Computed values

Calculations on ZnAl2GeAs4 [I-42m, No. 121] with DD-r2SCANH with spin-orbit coupling yield an excess of the least direct gap over the band gap by DD-r2SCANH of 0.22 eV.
Calculations on RbCu2PaS4 [C2/m, No. 12] with DD-r2SCANH with spin-orbit coupling yield an excess of the least direct gap over the band gap by DD-r2SCANH of 0.23 eV.
Calculations on YV7O19 [P63mc, No. 186] with DD-r2SCANH with spin-orbit coupling yield an excess of the least direct gap over the band gap by DD-r2SCANH of 0.00 eV.
With DD-r2SCANH with spin-orbit coupling, we obtain for Nb2O5 [C2] an excess of the least direct gap over the band gap by DD-r2SCANH of 0.38 eV.
With DD-r2SCANH with spin-orbit coupling, we obtain for AsSe2 [P21/c, No. 14] an excess of the least direct gap over the band gap by DD-r2SCANH of 0.10 eV.
Calculations on scheelite-type barium molybdate(VI) [I41/a, No. 88] with DD-r2SCANH with spin-orbit coupling yield an excess of the least direct gap over the band gap by DD-r2SCANH of 0.00 eV.
Calculations on alpha-mercury(II) iodide [P42/nmc, No. 137] with DD-r2SCANH with spin-orbit coupling yield an excess of the least direct gap over the band gap by DD-r2SCANH of 0.00 eV.
With DD-r2SCANH, we obtain for Ca3(PO4)2 (TCP) [R-3, No. 148] an excess of the least direct gap over the band gap by DD-r2SCANH of 0.05 eV.
Calculations on Pb2ZnSi2O7 [Fddd, No. 70] with DD-r2SCANH with spin-orbit coupling yield an excess of the least direct gap over the band gap by DD-r2SCANH of 0.11 eV.
Calculations on HgIn2GaSnP5 [C2221, No. 20] with DD-r2SCANH with spin-orbit coupling yield an excess of the least direct gap over the band gap by DD-r2SCANH of 0.00 eV.
Calculations on Ba3Ge2Si2Te [I-42m] with DD-r2SCANH with spin-orbit coupling yield an excess of the least direct gap over the band gap by DD-r2SCANH of 0.00 eV.
Calculations on W3MoS8 [P-6m2, No. 187] with DD-r2SCANH with spin-orbit coupling yield an excess of the least direct gap over the band gap by DD-r2SCANH of 0.40 eV.
Calculations on Ag2CuPO4 [P1, No. 1] with DD-r2SCANH with spin-orbit coupling yield an excess of the least direct gap over the band gap by DD-r2SCANH of 0.61 eV.
With DD-r2SCANH with spin-orbit coupling, we obtain for molybdenite (molybdenum(IV) sulfide) [P63/mmc, No. 194] an excess of the least direct gap over the band gap by DD-r2SCANH of 0.63 eV.
With DD-r2SCANH, we obtain for Er2O2(CN2) [P-3m1] (remark: 4f levels left out) an excess of the least direct gap over the band gap by DD-r2SCANH of 0.00 eV.
Calculations on 1T-zirconium(IV) sulfide with DD-r2SCANH with spin-orbit coupling yield an excess of the least direct gap over the band gap by DD-r2SCANH of 0.65 eV.
Calculations on PF5 (phosphorus(V) fluoride) [P63/mmc, No. 194] with DD-r2SCANH yield an excess of the least direct gap over the band gap by DD-r2SCANH of 0.00 eV.
With DD-r2SCANH with spin-orbit coupling, we obtain for Zn2GaSbN4 [Pna21, No. 33] an excess of the least direct gap over the band gap by DD-r2SCANH of 0.00 eV.
Calculations on LiCa2Mg2AlN4 [P-1] with DD-r2SCANH yield an excess of the least direct gap over the band gap by DD-r2SCANH of 0.00 eV.
With DD-r2SCANH with spin-orbit coupling, we obtain for Ag3SBr [Cmcm] an excess of the least direct gap over the band gap by DD-r2SCANH of 0.01 eV.
Calculations on Bi4Ti3O12 [Pc] with DD-r2SCANH with spin-orbit coupling yield an excess of the least direct gap over the band gap by DD-r2SCANH of 0.15 eV.
With DD-r2SCANH with spin-orbit coupling, we obtain for elpasolite Rb2NaGaF6 an excess of the least direct gap over the band gap by DD-r2SCANH of 0.00 eV.
With DD-r2SCANH with spin-orbit coupling, we obtain for MgHgGeSiAsP3 [P1] an excess of the least direct gap over the band gap by DD-r2SCANH of 0.01 eV.
With DD-r2SCANH, we obtain for two-layer pseudowollastonite (CaSiO3) [C2/c] an excess of the least direct gap over the band gap by DD-r2SCANH of 0.04 eV.
With DD-r2SCANH with spin-orbit coupling, we obtain for YCdPSe [P3m1, No. 156] an excess of the least direct gap over the band gap by DD-r2SCANH of 0.71 eV.
Calculations on CsBeVO4 [F-43m, No. 216] with DD-r2SCANH with spin-orbit coupling yield an excess of the least direct gap over the band gap by DD-r2SCANH of 0.15 eV.
Calculations on InPaO4 [P2/c, No. 13] with DD-r2SCANH with spin-orbit coupling yield an excess of the least direct gap over the band gap by DD-r2SCANH of 0.18 eV.
With DD-r2SCANH with spin-orbit coupling, we obtain for BaHSi2B2O8F [Cm] an excess of the least direct gap over the band gap by DD-r2SCANH of 0.00 eV.
Calculations on polar orthorhombic hafnium dioxide [Pca21, No. 29] with DD-r2SCANH with spin-orbit coupling yield an excess of the least direct gap over the band gap by DD-r2SCANH of 0.28 eV.
With DD-r2SCANH, we obtain for rock-salt magnesium sulphide [Fm-3m, No. 225] an excess of the least direct gap over the band gap by DD-r2SCANH of 1.28 eV.
Calculations on CoSiTe [P21/c, No. 14] with DD-r2SCANH with spin-orbit coupling yield an excess of the least direct gap over the band gap by DD-r2SCANH of 0.30 eV.
With DD-r2SCANH with spin-orbit coupling, we obtain for CuAl3PN5 [P21] an excess of the least direct gap over the band gap by DD-r2SCANH of 0.25 eV.